Simulation summary

We ran v2-sregTM on Co1 Sn2 in I4/mcm and found that its density of states within about 0.4 eV of the Fermi energy is 0.519 states/eV per atom. When a neutral vacancy on the aluminum sublattice (site 4 of 4) in Al8 La1 Sc3 in Cm (36-atom cell, chemical potentials of the pure elements) is calculated with DFT-PBEsol, the defect formation energy is 1.89 eV. We ran DFT-r2SCAN on a (110)-oriented surface of Mn5 Nb1 V4 in P4/mmm (8.1 Å thick) (remark: doubtful) and found that its net magnetization is 0.39 μB per atom. When a neutral interstitial oxygen atom in As3 Si1 Ti2 in P-4m2 (24 atoms/cell) is calculated with optB86b-vdW, the density of states within about 0.4 eV of the Fermi energy is 0.349 states/eV per atom. When Ni1 Pt2 Ta1 in Pmmn is calculated with PBEsol+DMFT, the maximum PM-phase persistent d-shell moment is 0.113 Bohr magnetons, the largest equal-time local magnetic moment of any d shell is 1.019 Bohr magnetons and the quasiparticle mass renormalization is 1.245. When a neutral indium-on-aluminum antisite in ordered In$_{0.75}$Al$_{0.25}$As in Amm2 (32-atom cell, chemical potentials of the pure elements) is calculated with DFT-PBEsol, the defect formation energy is 0.37 eV. We ran DFT-HSE06 on Ba4Mg4AsP3O2 in Amm2 and found that its enthalpy of mixing ΔH$_{mix}$ from the I4/mmm end members Ba$_{2}$Mg$_{2}$As$_{2}$O and Ba$_{2}$Mg$_{2}$P$_{2}$O is 1.901 meV/atom. We ran DFT-r2SCAN on a (100)-oriented surface of Fe8 Sn1 in I4/mmm (11.3 Å thick) (remark: doubtful) and found that its work function φ is 3.93 eV. When Ba2 Mg1 Sr8 in C2/m is calculated with PET-MAD-S 1.6 (machine-learned potential), the formation energy from the elements is 0.02 eV/atom. We ran BEEF-vdW on a (001)-oriented surface of O2 Pb1 in Pnma (8.5 Å thick) (remark: doubtful: it includes the strain energy of another functional's geometry) and found that its specific surface energy is 0.77 J/m2. We ran HISS on ordered Ba$_{2.5}$Sr$_{0.5}$Zn$_{3}$Ga in P1 (dopants on mutually distant sites) (remark: doubtful: it includes the strain energy of another functional's geometry) and found that its pair interaction energy E$_{int}$ (negative values indicate attraction) is 0.050 eV. When Cr1 Nb1 Pt14 in P-1 is calculated with MACE-MPA-0 (machine-learned potential), the isotropic shear modulus μ (Hill approximation) is 74.29 GPa, the Young's modulus (Voigt–Reuss–Hill average) is 202.7 GPa, the highest zone-center phonon frequency of the computed cell is 178.1 1/cm, the enthalpy of mixing ΔH$_{mix}$ from the C2/m end members NbPt$_{7}$ and CrPt$_{7}$ is 1.197 meV/atom, the ν$_{H}$ is 0.364 and the polycrystalline longitudinal sound velocity is 4.264 km s⁻¹. When a film with its surfaces parallel to the (11-20) planes of Au1 Co1 In2 Sb2 (≈9-Å-thick layer with the outermost In substituted by Ag, indices in the ordered crystal's lattice basis) is calculated with DFT-r2SCAN (remark: doubtful), the work function φ is 4.67 eV. We ran DFT-PBEsol on a (110)-oriented surface of Fe1 Pt2 Zn1 in P4/mmm (5.9 Å thick) and found that its density of states within about 0.2 eV of the Fermi energy is 0.726 states/eV per atom, its degree of spin polarisation around E$_{F}$ is -38.03 % and its largest local spin magnetic moment μ$_{spin}$ is 3.225 Bohr magnetons. We ran DFT-PBEsol on a phosphorus atom occupying a boron lattice site in B3 Pd7 in P6$_{3}$mc (sublattice concentration 1/12) and found that its density of states within about 0.4 eV of the Fermi energy is 0.344 states/eV per atom. We ran r2SCAN+D3(BJ) on CaMgP2Te5Se in P1 (remark: doubtful) and found that its electron effective mass m* is 0.59 m_e. We ran DFT-r2SCAN on a (101)-oriented surface of Cu1 Ge2 Hf1 in P4/nmm (10.4 Å thick) and found that its average nearest-neighbor distance ⟨d$_{NN}$⟩ is 2.536 Å, its extent of the slab's atomic coordinates along the surface normal is 9.777 Å and its smallest interatomic separation is 2.314 Å. When a (100)-oriented surface of In1 Pt5 in C2/m (9.2 Å thick) is calculated with vdW-DF-cx, the density of states within about 0.2 eV of the Fermi energy is 1.157 states/eV per atom. When a manganese atom occupying an aluminum lattice site in Ta$_{2}$AlC MAX phase in P6$_{3}$/mmc (12.5% Mn-doped) is calculated with DFT-PBEsol, the unit-cell edge length a is 3.067 Å, the c-axis lattice parameter is 13.87 Å, the average bond length at the dopant site (12 nearest neighbors) is 2.954 Å and the relative change in volume per atom is 0.094 %. When a (001)-oriented surface of Sb2 Ti8 Zn1 in C2/m (6.4 Å thick) is calculated with DFT-r2SCAN, the work function φ is 3.62 eV. When Ag1 At1 in F-43m is calculated with DFT-r2SCAN, the calculated minimum direct energy gap is 0.918 eV. When N1 Sc6 Sn2 in Fm-3m is calculated with DFT-PBEsol, the lowest ω$_{opt}$(Γ) (< 0 if imaginary) is 103.8 1/cm. When As4 Si2 Sn1 in P-42m is calculated with DFT-HSE06, the calculated largest spacing between adjacent energy levels near the Fermi level is 0.305 eV and the calculated energy separation between the highest filled and lowest empty states is 0.305 eV. We ran DFT-HSE06 on Co2 Y2 Zr1 in Immm and found that its calculated energy band gap is 0.00 eV.